Calculated properties

a mean-field microkinetic model on r2SCAN+rVV10//rev-vdW-DF2 (worse than guessing on published processes) gives thermal ALD of Ru on Ru(0001) from RuOF4, then SiH4 (doses: 10 Pa for 2 s then 100 Pa for 10 s, with 5 s purges) (remark: this model missed its lab check; some by-products' volatility is assumed; no growth of Ru, with solid SiO2 favoured; that may be false, as this functional puts deposition too far uphill; a gap in growth may be false, as a full layer can jam in the model) a net Ru growth per cycle (400 °C) of 0.00 atoms/nm².
PBEsol predicts that tetragonal (P42/nmc) Hf0.5Zr0.5O2 with Ce on 6.25% of the cation sites (clamped to the polar phase's (111) plane at -1% biaxial strain, in its own lowest orientation, one quasi-random Hf15Zr15Ce2O64 cell) (remark: not checked against measurements) has a mean optical permittivity of 5.56.
ωB97M-V//ωB97X-D3(BJ) gives the gas-phase dissociation SMe⁻ → H2CS⁻ + H (parent molecule: methanethiyl radical) (remark: not checked against measurements) a dissociation energy at 0 K of 3.50 eV.
rev-vdW-DF2//r2SCAN+rVV10 gives the reaction [C4H7O]* + Ru(EtCp)2 → EtCp* + [C4H7O]Ru(EtCp)* (Ru(EtCp)2 = bis(ethylcyclopentadienyl)ruthenium) at a full inhibitor layer of butanal (bound by butanal → C4H7O* + ½ H2; 5.6 per nm²), less one molecule per cell, on bare (100) face of TiN (1.78 nm² cell) (remark: not checked against measurements; from a constrained structure, not a true saddle) a transition-state energy (relative to the separated reactants) of 4.06 eV and an activation barrier (from the adsorbed state) of 4.57 eV.
HSE06 predicts that O vacancy in amorphous In–Ga–O with a cation ratio In:Ga of 1:5 (remark: a learned potential made the glass; not checked against measurements; the RPA puts such levels lower in energy) has a standard deviation over sites of the transition level (+2/0) of 0.41 eV, a standard deviation over sites of the transition level (+2/0, after any downhill hop at each charge) of 0.28 eV and a standard deviation over sites of the transition level (+2/0, with both charges kept at one site) of 0.45 eV.
ωB97M-V//ωB97X-D3(BJ) gives the gas-phase ion-pair formation e⁻ + GaH3(SMe2) → GaH3⁻ + Me2S⁺ + e⁻ (remark: not checked against measurements) a thermochemical threshold energy at 0 K of 9.03 eV.
r2SCAN on r2SCAN+rVV10 geometries predicts that the reaction Si-C + H2O → Si-OH + H-C of one molecule with one Si-C bond in Si$_{40}$C$_{44}$H$_{60}$ model of a-SiC:H at 42 at% H (mean over 3 typical bonds) (remark: barely checked against measurements; the glass is a bond-switching model; probably about 0.2 eV too low, to judge by coupled cluster on molecules) has a transition-state energy (relative to the free gas and the empty glass) of 2.77 eV and an activation barrier (from the molecule's lowest state beside the bond) of 2.90 eV.
HSE06 predicts that V_O + Cl near the interface of a-Al$_{2}$O$_{3}$ on bixbyite In$_{2}$O$_{3}$(001) (5.2 Å into the amorphous Al2O3 from interface 1) (remark: one site in one model) has a net spin moment (charge state +1) of 0.00 μB, a length of the Cl atom's shortest bond, to Al (charge state +1) of 2.242 Å and an intrinsic atomic orbital (IAO) charge of the Cl atom (charge state +1) of -0.08 e.
RPBE on rescaled rev-vdW-DF2 geometries gives I_Si in NiSi(111) (Ni/Si-terminated, site depth 4.9 Å) (axes b < a < c) (remark: the same calculation in rev-vdW-DF2 missed its lab check on pure metals) a substitution energy (I taken from gaseous HI minus ½ H2, Si returned to solid Si) of 3.89 eV.
HSE06 gives monoclinic HfO$_{2}$, space group P21/c, doped with aluminum (6.25% of cation sites) and containing 1.56% compensating oxygen vacancies (stress-free, one quasi-random Hf30Al2O63 cell) (remark: not checked against measurements) a mean optical permittivity of 4.18.
HSE06 predicts that a vacant Si site near the SiO$_{2}$/4H-SiC interface, SiO$_{2}$ on both polar faces (3.8 Å into the 4H-SiC from interface 2, the C face, (000-1), of 4H-SiC against SiO2, at a site bonded to 4 C) (remark: one site in one model; the defect moves or rebonds away from this site; this method missed its lab check; includes rebonding) has a vertical level above valence band of 4H-SiC (charge 0 to -1) of 3.08 eV, a relaxation energy after the vertical transition (charge 0 to -1) of 0.94 eV, a vertical level above valence band of 4H-SiC (charge -1 to 0) of 1.13 eV, a relaxation energy after the vertical transition (charge -1 to 0) of 1.01 eV and a mass-weighted displacement ΔQ between the charge states (0/-1) of 9.6 amu^½ Å.
LAK on r2SCAN geometries gives an O atom (bonded to 2 In and 2 Zn; 3.41 Å from the defect) at interstitial H (charge -1; as a hydroxyl; nearest metals Zn at 2.5 Å, In at 2.7 Å, In at 2.7 Å, Zn at 3.1 Å and In at 3.3 Å) in reduced-density amorphous InGaZnO$_{4}$ (ρ = 5.24 g cm⁻³) (remark: such values missed their lab check; a learned potential made the glass; it may ionize in a larger cell; metals trap two of the electrons, and in HSE06 such forms are almost never as stable as charge +1; includes a lasting rearrangement of the glass) a quadrupole coupling C_Q of ¹⁷O of 1.37 MHz.
HSE06 on r2SCAN+rVV10 geometries predicts that polar orthorhombic Hf$_{0.5}$Zr$_{0.5}$O$_{2}$ (space group 29) with cation-site Y at 6.25% and compensating O vacancies on 1.56% of the O sublattice ((111) film at 0% biaxial strain, one quasi-random Hf15Zr15Y2O63 cell, lowest unconstrained path found for polarization reversal in 32 formula units) has a calculated band gap (at the transition state) of 5.31 eV.
PBEsol on r2SCAN geometries gives Sc substituting for Mo at the unstable stacking fault for 1/2[11-1] slip on (112) in molybdenum in Im-3m (remark: not checked against measurements; the reference site may not be converged) a segregation energy (on the site nearest the fault plane, negative if bound) of -0.212 eV.
ωB97M(2)//PBE0-D3(BJ) predicts that the gas-phase reaction V(NCO)4 → V(NCO)3 + NCO (remark: not checked against measurements) has a bond dissociation enthalpy at 298 K of 336.3 kJ/mol.
PBEsol ΔSCF on r2SCAN+rVV10 geometries predicts that a C atom (in C12H33HfN4; bonded to 3 H and C; 3.8 Å above the adsorbate-free surface's top heavy atom; one of 3 alike) of reacted Hf(NEtMe)4 (turned into C12H33HfN4 (with H from the slab, on O)) on amorphous Al$_{2}$O$_{3}$ surface with OH at an areal density of 7.2 nm⁻² (coverage 0.45 per nm²) (remark: not checked against measurements; one small patch, and a learned potential made the glass; the surface is metastable, as it has a lower form; other products may be lower) has a core-level C 1s binding-energy shift (relative to C bonded to 3 H and C in gaseous Hf(NEtMe)4) of -0.05 eV.